Simulation summary

At the HSE06 level, oxygen interstitial near the heterointerface of an amorphous ZrO2 film on amorphous Al2O3 (d = 2.7 Å from interface 1 into a-ZrO2, first shell: 1 Al / 1 O (charge +2), 3 Al (charge -2)) (remark: one site in one model; its depth differs with its charge) shows a total spin magnetization in charge state -2 of 0.00 μ_B, a shortest bond length of the O atom, to Al, charge state -2 of 1.751 angstrom and an intrinsic atomic orbital charge, O atom, q = -2 of -0.93 e.
At the HSE06 level, an oxygen vacancy with H added, close to the interface between Al2O3 and As-terminated In0.5Ga0.5As(001) (2.8 Å into amorphous Al2O3 from interface 1, the upper As-terminated In0.5Ga0.5As(001) face against Al2O3) (remark: one site in one model) shows a total spin magnetization in charge state 0 of 1 μ_B, a shortest bond length of the H atom, to Al, charge state 0 of 1.712 angstrom, an intrinsic atomic orbital charge, H atom, q = 0 of -0.24 e and a Hirshfeld spin population of the most spin-polarized atom, Al, charge state 0 of 0.30 μ_B.